Simulation summary

Pt₅O₈ [No. 216] was studied in MVS (remark: doubtful: the gap is so narrow that the bands may be inverted), where its electron effective mass equals 1.18 m_e.
Cs₂PdS₂ [No. 36] was studied in DFT (r2SCAN), where its calculated band gap equals 1.27 eV.
Within DFT-PBEsol, SrAg₂GeS₄ [No. 31] (-1.5% equibiaxial strain in (100)) is found to have a hole mass (harmonic mean over directions) of 0.827 m_e, an energy relative to the unstrained cell of 1.187 meV/atom and a mean in-plane stress, positive in tension of -0.500 GPa.
KNaSe [No. 129] was studied in CAM-B3LYP, where its calculated band gap equals 5.70 eV.
Within DFT (r2SCAN), ordered ScTa₀.₅Nb₀.₅O₄ [No. 3] is found to have a density of 5.812 g/cm³, a mean distance to the nearest neighbour of 1.951 Å, a lattice constant a of 4.822 Å, a lattice constant b of 5.699 Å, a lattice constant c of 5.114 Å and a β of the conventional cell of 91.29 °.
Pd₉AgBi₂ [No. 123] was studied in r2SCAN-L (remark: doubtful: it includes the strain energy of another functional's geometry), where its formation energy equals -0.17 eV/atom.
Cd4Zn4Se7Te [Pmm2] (+4.5% shear strain between [001] and [100]) was studied in hybrid DFT (HSE06), where its mean distance to the nearest neighbour equals 2.530 Å, its shortest distance from Te to its first shell of neighbours equals 2.599 Å and its longest distance from Te to its first shell of neighbours equals 2.782 Å.
Within hybrid DFT (HSE06), PbLa₂O₄ [No. 227] is found to have a calculated smallest direct gap of 4.098 eV.
Within N12, Ca4Hf3O10 [I4/mmm] is found to have a calculated band gap of 3.61 eV.
Within MACE-MPA-0 (machine-learned potential), ordered Hg₀.₇₅Mg₀.₂₅S₀.₂₅Te₀.₇₅ [No. 160] is found to have a lowest optical phonon at the zone centre (negative if imaginary) of 18.83 cm⁻¹.
Within DFT-PBEsol, Y₃ZnN [No. 123] is found to have an elastic constant C33 of 123.5 GPa, an elastic constant C44 of 61.18 GPa, a Poisson's ratio (Hill average) of 0.271, a longitudinal speed of sound in a polycrystal of 5.012 km/s, a transverse speed of sound in a polycrystal of 2.809 km/s and an elastic Debye temperature of 341.9 K.
Within PET-OMAD-S+D3(BJ) (machine-learned potential), C₈H₆I₄ [No. 2] (pressurized to 3 GPa) (remark: without LO-TO splitting) is found to have a highest zone-center phonon of 3066 cm-1.